Simulation summary

DFT-r2SCAN predicts that Cd5ZnS3Se3 (P3m1) (-2.25% biaxial strain in the (10-10) plane, other dimensions held) has a me* of 0.14 m0. r²SCAN+rVV10 gives triclinic C8H9NTe (P-1, #2) a me* of 1.11 m0. DFT-r2SCAN predicts that C6H28N6S6Ge2 (P-1) (remark: doubtful) has a me* of 2.33 m0. DFT-PBEsol gives Ga3AlP2SbAs (P1) (remark: doubtful: the gap is so narrow that the bands may be inverted) a me* of 0.09 m0. DFT-PBEsol gives orthorhombic CdMgH4F8 (F222, #22) a me* of 0.55 m0. OFR2 predicts that triclinic C8H14O6Te2 (P-1, #2) has a me* of 1.76 m0. WC predicts that monoclinic yttrium disulfide (C2/m, #12) has a me* of 0.40 m0. DFT-r2SCAN gives rhombohedral SnPb4Se2Te3 (R-3m, #166) a me* of 0.20 m0. DFT-PBEsol predicts that Sr3MoO6 (P21/c) (+2% biaxial strain in the (100) plane) has a me* of 0.97 m0. r²SCAN+D3(BJ)-ATM predicts that Rb2TeSeS4 (P1) (+2.4% uniaxial strain along [001]) has a me* of 0.80 m0. SCAN gives tetragonal Tl2SeCl4Br2 (I4/mmm, #139) (+3% biaxial strain in the (001) plane, other dimensions held) a me* of 0.62 m0. DFT-HSE06 gives rhombohedral calcium yttrium zirconium oxide (CaY2ZrO6) (R3, #146) a me* of 0.63 m0. optPBE-vdW predicts that monoclinic C6H6Se6 (P21/c, #14) has a me* of 2.03 m0. r²SCAN+D3(BJ) predicts that tetragonal carbon dioxide (P42/mnm, #136) (at 2 GPa) has a me* of 0.80 m0. r²SCAN+D4 predicts that orthorhombic C2H4S2 (Pna21, #33) (+2.25% shear strain between [010] and [100]) (remark: doubtful: the cell may not be fully relaxed) has a me* of 2.41 m0. rVV10 gives triclinic C6H12N2PdS4 (P-1, #2) (remark: doubtful) a me* of 5.25 m0.